First-principles data

At the binary-encounter-Bethe (BEB) theory on Hartree-Fock orbitals with an ωB97M-V threshold level, gaseous MnCl3 (name: manganese trichloride) (remark: not checked against measurements; its ionization threshold is unsure; Hartree-Fock's electronic state may differ from DFT's) shows a total EI cross section (12 eV) of 0.0478 Å², a total EI cross section (15 eV) of 1.06 Å², a total EI cross section (20 eV) of 3.95 Å², a total EI cross section (30 eV) of 7.72 Å², a total EI cross section (50 eV) of 10.9 Å² and a total EI cross section (70 eV) of 11.6 Å².

At the CCSD(T)//ωB97X-D3(BJ) level, the gas-phase dissociative ionization e⁻ + InMe(OMe) → In(OMe)⁺ + CH3 + 2 e⁻ (remark: not checked against measurements) shows a minimum energy thermochemically required for the reaction at 0 K of 8.98 eV.

According to binary-encounter-Bethe (BEB) theory on Hartree-Fock orbitals with an ωB97M-V threshold, gaseous ZrF4(NMe3) (name: tetrafluoro(trimethylamine)zirconium) (remark: not checked against measurements; Hartree-Fock's electronic state may differ from DFT's) has a maximum total electron-impact ionization cross section of 16.2 Å² and an electron kinetic energy at the ionisation cross-section peak (E_peak) of 100 eV.

At the binary-encounter-Bethe (BEB) theory on Hartree-Fock orbitals with an ωB97M-V threshold level, gaseous AlMe(SiMe3) (name: methyl(trimethylsilyl)aluminium) (remark: not checked against measurements) shows a Maxwellian electron-impact ionization rate coefficient at T_e = 2 eV of 1.6e-15 m³/s, a Maxwellian electron-impact ionization rate coefficient at T_e = 3 eV of 7.8e-15 m³/s, a Maxwellian electron-impact ionization rate coefficient at T_e = 5 eV of 3.6e-14 m³/s and a Maxwellian electron-impact ionization rate coefficient at T_e = 10 eV of 1.6e-13 m³/s.